DFT results

Q: What does HSE06 give for Ti₂TaMo₂ [R3̄m] (remark: doubtful: it includes the strain energy of another functional's geometry)?
A: The E_form is -0.13 eV per atom.

Task: estimate the PBEsol result for V₃Mn₆Zn₂Cd [Cmmm] (remark: doubtful).
Answer: E_form 0.00 eV per atom

Task: estimate the MS-B86bl result for In2Te3 [I41md].
Answer: E_form -0.33 eV per atom
Experimentally, In2Te3 (F-43m) has a formation enthalpy of -47 kcal/mol (298 K).

Q: What does PBEsol give for Zr₄InC₂Se [P6̄m2]?
A: The E_form is -1.06 eV per atom.

Task: estimate the PBEsol result for CaZnSi2N4 [I-4].
Answer: E_form -1.05 eV per atom

Task: estimate the HSE06 result for BaCa₃BiTe₂Br [Immm].
Answer: E_form -1.66 eV per atom

Task: estimate the MACE-MPA-0+D3(BJ) (machine-learned potential) result for KBiSe₂ [R3m].
Answer: E_form -0.85 eV per atom

Q: What does vdW-DF2 give for BaLaV₂O₅ [P4/mmm] (remark: doubtful: it includes the strain energy of another functional's geometry)?
A: The E_form is -3.00 eV per atom.

Task: estimate the LDA result for RuPtGeSi [Pmc2₁] (remark: doubtful: it includes the strain energy of another functional's geometry).
Answer: E_form -0.55 eV per atom

Task: estimate the PBEsol result for Pt2CuLi [Fm-3m].
Answer: E_form -0.26 eV per atom

Q: What does PBEsol give for Sc₃Ir₂Ni [Cmmm]?
A: The E_form is -0.84 eV per atom.

Q: What does HSE06+D3(BJ) give for LiO8 [P-1]?
A: The E_form is 0.07 eV per atom.

Task: estimate the r2SCAN+D3(BJ)-ATM result for dimagnesium tricarbide [Pnnm].
Answer: E_form 0.00 eV per atom
As measured, it has a formation enthalpy of 80 kJ/mol (298 K).

Q: What does PBEsol give for Ga2B2NAs3 [Cm]?
A: The E_form is 0.11 eV per atom.

Q: What does r2SCAN+D3(BJ)-ATM give for LaY₂In [P4/mmm]?
A: The E_form is -0.33 eV per atom.

Task: estimate the LAK result for Ru₃CN₂ [Amm2] (remark: doubtful: it includes the strain energy of another functional's geometry).
Answer: E_form 0.62 eV per atom